First-principles data

Compound, System, Functional, Remark, Maximum Hirshfeld spin population on a single Cl atom, Hirshfeld spin density on the diisopropylamido (NiPr2) ligand
gaseous PCl2(NiPr2)⁺, "doublet, cation of: dichloro(diisopropylamino)phosphine", ωB97X-D3(BJ), the ion is at best metastable, 0.12, 0.41